Computed values

Crystal, Symmetry, Case, Method, Remark, ²⁹Si principal hyperfine coupling constant (smallest in magnitude) [MHz], ²⁹Si principal hyperfine coupling constant (intermediate in magnitude) [MHz], ²⁹Si A-tensor eigenvalue of greatest magnitude [MHz]
4H-SiC, P63mc, "C on Si's site next to Cl on C's site, 4H polytype, charge 0, spin 1/2, on the hexagonal site of C and the quasi-cubic site of Si, about Cs symmetry, nucleus: Si with 4 C at 1.88 to 1.91 Å and 1 Si at 2.65 Å, 2.65 Å from the atom with the most spin, mean of 2 alike", HSE06, the isotropic part lacks core polarization, -19.3, -19.4, -23.1
diamond cubic Si, Fd-3m, "Se on Si's site next to Zn on Si's site, charge +1, spin 1/2, about Cs symmetry, nucleus: Si with 3 Si at 2.32 to 2.35 Å and 1 Zn at 2.40 Å, with the most spin, mean of 2 alike", HSE06, probably depends on the cell's size; the isotropic part lacks core polarization, -29.3, -30.5, -93.8
α-quartz SiO₂, P3₂21, "mercury-on-silicon substitution, charge +1, spin 3/2, about C1 symmetry, nucleus: Si with 4 O at 1.59 to 1.67 Å, 1.67 Å from the atom with the most spin", HSE06, "a lower, rearranged state exists; the ground state is unsure; the isotropic part lacks core polarization", 12.5, 13.4, 13.7